Computed values

| compound | space group | case | functional | remark | result |
|---|---|---|---|---|---|
| Ni3Si | Pm-3m, no. 221 | diffusion of interstitial P, via a kick-out step in which P replaces a lattice Ni atom | PBEsol + harmonic transition-state theory on rescaled r2SCAN geometries and vibrations | not checked against measurements; the small cell strains the interstitial, raising its energy; the small cell strains the saddle, raising its energy; one saddle of the network is mostly a move of host atoms, with an assumed prefactor; one hop wasn't confirmed by a DFT saddle, so a barrier may be higher; most of the impurity would be trapped at vacancies, so a measured diffusivity would be lower | log10 of the diffusion coefficient in m²/s at 100 °C -13.9; log10 of the diffusion coefficient in m²/s at 400 °C -11.0; log10 of the diffusion coefficient in m²/s at 800 °C -9.6; effective activation energy of diffusivity, −kB d(ln D)/d(1/T), at 400 °C 0.49 eV; common logarithm of the diffusion frequency factor D₀ in m²/s at 400 °C -7.3 |
| TaSi2 | P6222 | O migration by the interstitial mechanism, in the slowest direction, along [001] | RPBE + harmonic transition-state theory on rescaled r2SCAN geometries and vibrations | not checked against measurements; reaching this path from the most stable site may cost more | log10 of the diffusion coefficient in m²/s at 100 °C -13.8; log10 of the diffusion coefficient in m²/s at 400 °C -10.7; log10 of the diffusion coefficient in m²/s at 800 °C -9.2; effective activation energy of diffusivity, −kB d(ln D)/d(1/T), at 400 °C 0.52 eV; common logarithm of the diffusion frequency factor D₀ in m²/s at 400 °C -6.8 |
| HfB2 | P6/mmm, no. 191 | diffusion of interstitial F, direction of maximum diffusivity, which lies in the (001) plane | PBEsol + harmonic transition-state theory on rescaled r2SCAN geometries and vibrations | not checked against measurements; most of the impurity would be trapped at vacancies, so a measured diffusivity would be lower | log10 of the diffusion coefficient in m²/s at 100 °C -24.6; log10 of the diffusion coefficient in m²/s at 400 °C -16.3; log10 of the diffusion coefficient in m²/s at 800 °C -12.4; effective activation energy of diffusivity, −kB d(ln D)/d(1/T), at 400 °C 1.38 eV; common logarithm of the diffusion frequency factor D₀ in m²/s at 400 °C -6.0 |
| Ti5Si3 | P6_3/mcm, no. 193 | diffusion of interstitial He, least favorable direction for diffusion, contained in the (001) plane | r2SCAN+rVV10 + harmonic transition-state theory on rescaled r2SCAN geometries and vibrations | not checked against measurements | log10 of the diffusion coefficient in m²/s at 100 °C -38.9; log10 of the diffusion coefficient in m²/s at 400 °C -23.9; log10 of the diffusion coefficient in m²/s at 800 °C -16.9; effective activation energy of diffusivity, −kB d(ln D)/d(1/T), at 400 °C 2.49 eV; common logarithm of the diffusion frequency factor D₀ in m²/s at 400 °C -5.2 |
| NiSi | Pnma, no. 62 | diffusion of interstitial I, I sitting on an Si site, Si displaced, lowest-diffusivity direction, parallel to [001] | r2SCAN+rVV10 + harmonic transition-state theory on rescaled r2SCAN geometries and vibrations | not checked against measurements; the lowest interstitial has a host atom off its site, which may take a high barrier to reach; the small cell strains the interstitial, raising its energy; the small cell strains the saddle, raising its energy; one saddle of the network is mostly a move of host atoms, with an assumed prefactor; most of the impurity would be trapped at vacancies, so a measured diffusivity would be lower | log10 of the diffusion coefficient in m²/s at 100 °C -39.6; log10 of the diffusion coefficient in m²/s at 400 °C -24.9; log10 of the diffusion coefficient in m²/s at 800 °C -18.1; effective activation energy of diffusivity, −kB d(ln D)/d(1/T), at 400 °C 2.43 eV; common logarithm of the diffusion frequency factor D₀ in m²/s at 400 °C -6.7 |
| RhAl | Pm-3m, no. 221 | diffusion of interstitial I | r2SCAN+rVV10 + harmonic transition-state theory on rescaled r2SCAN geometries and vibrations | not checked against measurements; the small cell strains the interstitial, raising its energy; the small cell strains the saddle, raising its energy; most of the impurity would be trapped at vacancies, so a measured diffusivity would be lower | log10 of the diffusion coefficient in m²/s at 100 °C -17.0; log10 of the diffusion coefficient in m²/s at 400 °C -12.6; log10 of the diffusion coefficient in m²/s at 800 °C -10.6; effective activation energy of diffusivity, −kB d(ln D)/d(1/T), at 400 °C 0.73 eV; common logarithm of the diffusion frequency factor D₀ in m²/s at 400 °C -7.2 |
| Re | P6_3/mmc, no. 194 | diffusion of interstitial F, least favorable direction for diffusion, contained in the (001) plane | RPBE + harmonic transition-state theory on rescaled r2SCAN geometries and vibrations | not checked against measurements; most of the impurity would be trapped at vacancies, so a measured diffusivity would be lower; reaching this path from the most stable site may cost more | log10 of the diffusion coefficient in m²/s at 100 °C -25.0; log10 of the diffusion coefficient in m²/s at 400 °C -16.6; log10 of the diffusion coefficient in m²/s at 800 °C -12.7; effective activation energy of diffusivity, −kB d(ln D)/d(1/T), at 400 °C 1.39 eV; common logarithm of the diffusion frequency factor D₀ in m²/s at 400 °C -6.2 |
| Ta2N | P-31m | Br migration by the interstitial mechanism, in the slowest direction, along [001] | r2SCAN + harmonic transition-state theory | not checked against measurements; the lowest interstitial has a host atom off its site, which may take a high barrier to reach; in the undisturbed crystal it would dissolve less, bind to vacancies more strongly and perhaps move faster; the small cell strains the interstitial, raising its energy; the small cell strains the saddle, raising its energy; most of the impurity would be trapped at vacancies, so a measured diffusivity would be lower; reaching this path from the most stable site may cost more | log10 of the diffusion coefficient in m²/s at 100 °C -37.7; log10 of the diffusion coefficient in m²/s at 400 °C -24.0; log10 of the diffusion coefficient in m²/s at 800 °C -17.6; effective activation energy of diffusivity, −kB d(ln D)/d(1/T), at 400 °C 2.27 eV; common logarithm of the diffusion frequency factor D₀ in m²/s at 400 °C -7.0 |
| Ni2Al3 | P-3m1, no. 164 | diffusion of interstitial F, direction of maximum diffusivity, which lies in the (001) plane | PBEsol + harmonic transition-state theory on rescaled r2SCAN geometries and vibrations | not checked against measurements; the barrier within one plane is at rougher settings; one saddle of the network is mostly a move of host atoms, with an assumed prefactor; one hop wasn't confirmed by a DFT saddle, so a barrier may be higher; reaching this path from the most stable site may cost more | log10 of the diffusion coefficient in m²/s at 100 °C -19.0; log10 of the diffusion coefficient in m²/s at 400 °C -13.7; log10 of the diffusion coefficient in m²/s at 800 °C -11.2; effective activation energy of diffusivity, −kB d(ln D)/d(1/T), at 400 °C 0.89 eV; common logarithm of the diffusion frequency factor D₀ in m²/s at 400 °C -7.1 |
| additional O atom in a-Ni50Zr50 | - | mean across supercells, quantum tunneling not included | RPBE + harmonic transition-state theory on rescaled r2SCAN geometries and vibrations | not checked against measurements; a site's energy may be too low, if the glass itself settled; a most stable site has a host atom moved to another place, and a lower one may have been missed; for H in metallic glasses such barriers are mostly above the measured ones; a learned potential made the glass; may be off by several orders of magnitude | log₁₀ D (D in m²/s) at 25 °C -33.3; log₁₀ D (D in m²/s) at 100 °C -28.0; log₁₀ D (D in m²/s) at 400 °C -18.4 |
| Ni | Fm-3m, no. 225 | diffusion of interstitial S, ferromagnetically ordered | r2SCAN + harmonic transition-state theory on rescaled RPBE geometries and vibrations | not checked against measurements; this functional tends to overestimate metals' moments; most of the impurity would be trapped at vacancies, so a measured diffusivity would be lower | log10 of the diffusion coefficient in m²/s at 100 °C -19.8; log10 of the diffusion coefficient in m²/s at 400 °C -13.4; log10 of the diffusion coefficient in m²/s at 800 °C -10.3; effective activation energy of diffusivity, −kB d(ln D)/d(1/T), at 400 °C 1.07 eV; common logarithm of the diffusion frequency factor D₀ in m²/s at 400 °C -5.3 |
| additional Cl atom in a-Ti42C17N41 | - | mean across supercells, quantum tunneling not included | RPBE + harmonic transition-state theory on rescaled r2SCAN geometries and vibrations | not checked against measurements; the glass itself settled at a saddle, which makes this unsure; mostly host atoms move at a saddle, so the prefactor is poor; a site's energy may be too low, if the glass itself settled; a most stable site has a host atom moved to another place, and a lower one may have been missed; an unconverged hop may be higher; leaves out a cell with no converged saddle; for H in metallic glasses such barriers are mostly above the measured ones; a learned potential made the glass; may be off by several orders of magnitude | log₁₀ D (D in m²/s) at 25 °C -74.7; log₁₀ D (D in m²/s) at 100 °C -61.1; log₁₀ D (D in m²/s) at 400 °C -37.1 |
| TiSi2 | Fddd, no. 70 | diffusion of interstitial I, I on Si site at equilibrium with that atom displaced, a ≤ b ≤ c setting, along the slowest direction [010] | r2SCAN+rVV10 + harmonic transition-state theory on rescaled r2SCAN geometries and vibrations | not checked against measurements; the small cell strains the interstitial, raising its energy; the small cell strains the saddle, raising its energy; one saddle of the network is mostly a move of host atoms, with an assumed prefactor; one hop wasn't confirmed by a DFT saddle, so a barrier may be higher; most of the impurity would be trapped at vacancies, so a measured diffusivity would be lower | log10 of the diffusion coefficient in m²/s at 100 °C -50.0; log10 of the diffusion coefficient in m²/s at 400 °C -30.9; log10 of the diffusion coefficient in m²/s at 800 °C -22.1; effective activation energy of diffusivity, −kB d(ln D)/d(1/T), at 400 °C 3.17 eV; common logarithm of the diffusion frequency factor D₀ in m²/s at 400 °C -7.2 |
| IrSi | Pnma, no. 62 | diffusion of interstitial P, parallel to [010], the direction of highest diffusivity, at equilibrium P replaces one Si and pushes it off its site | RPBE + harmonic transition-state theory on rescaled r2SCAN geometries and vibrations | not checked against measurements; the lowest interstitial has a host atom off its site, which may take a high barrier to reach; in the undisturbed crystal it would dissolve less, bind to vacancies more strongly and perhaps move faster; one saddle of the network is mostly a move of host atoms, with an assumed prefactor; one hop wasn't confirmed by a DFT saddle, so a barrier may be higher; most of the impurity would be trapped at vacancies, so a measured diffusivity would be lower | log10 of the diffusion coefficient in m²/s at 100 °C -21.5; log10 of the diffusion coefficient in m²/s at 400 °C -15.1; log10 of the diffusion coefficient in m²/s at 800 °C -12.2; effective activation energy of diffusivity, −kB d(ln D)/d(1/T), at 400 °C 1.05 eV; common logarithm of the diffusion frequency factor D₀ in m²/s at 400 °C -7.3 |
| MoN | Pnma, no. 62 | diffusion of interstitial P, parallel to [001], the direction of highest diffusivity, at equilibrium P replaces one N and pushes it off its site | r2SCAN + harmonic transition-state theory | not checked against measurements; the small cell strains the interstitial, raising its energy; the small cell strains the saddle, raising its energy; one saddle of the network is mostly a move of host atoms, with an assumed prefactor; a lower path may have been missed; most of the impurity would be trapped at vacancies, so a measured diffusivity would be lower; reaching this path from the most stable site may cost more | log10 of the diffusion coefficient in m²/s at 100 °C -50.9; log10 of the diffusion coefficient in m²/s at 400 °C -31.2; log10 of the diffusion coefficient in m²/s at 800 °C -22.2; effective activation energy of diffusivity, −kB d(ln D)/d(1/T), at 400 °C 3.26 eV; common logarithm of the diffusion frequency factor D₀ in m²/s at 400 °C -6.8 |
| Ta | Im-3m | Br migration by the interstitial mechanism | RPBE + harmonic transition-state theory on rescaled r2SCAN geometries and vibrations | not checked against measurements; most of the impurity would be trapped at vacancies, so a measured diffusivity would be lower | log10 of the diffusion coefficient in m²/s at 100 °C -15.2; log10 of the diffusion coefficient in m²/s at 400 °C -11.5; log10 of the diffusion coefficient in m²/s at 800 °C -9.8; effective activation energy of diffusivity, −kB d(ln D)/d(1/T), at 400 °C 0.61 eV; common logarithm of the diffusion frequency factor D₀ in m²/s at 400 °C -6.9 |